Calculated properties

1. In4Ga3As7 (R3m), R3m-type order, 43% pairs of dissimilar atoms: PBE energy relative to the R3m order with 29% unlike pairs 0.280 meV/atom
2. Zn7S4Se3 (R3m), R3m-type order, 14% pairs of dissimilar atoms: PET-OMat-S+D3(BJ) (machine-learned potential) energy relative to the R3m order with 29% unlike pairs -0.308 meV/atom
3. Ge7S3Se4 (R3m), R3m order with 14% unlike pairs: PBE energy relative to the R3m order with 29% unlike pairs 0.106 meV/atom
4. In4Ga3Sb7 (R3m), R3m-type order, 43% pairs of dissimilar atoms: PET-OMAD-S (machine-learned potential) energy relative to the R3m order with 29% unlike pairs 0.188 meV/atom
5. Sn3Si4Ge7 (R3m), R3m-type order, 43% pairs of dissimilar atoms: PBEsol energy relative to the R3m order with 29% unlike pairs -0.046 meV/atom
6. Mg3Zn4O7 (R3m), R3m order with 43% unlike pairs: PBEsol energy relative to the R3m order with 29% unlike pairs -3.431 meV/atom
7. Ga3Al4As7 (R3m), R3m-type order, 14% pairs of dissimilar atoms: PET-OMAD-S+D3(BJ) (machine-learned potential) energy relative to the R3m order with 29% unlike pairs -0.948 meV/atom
8. Ga4Al3P7 (R3m), R3m-type order, 14% pairs of dissimilar atoms: LAK (remark: doubtful: it includes the strain energy of another functional's geometry) energy relative to the R3m order with 29% unlike pairs -0.420 meV/atom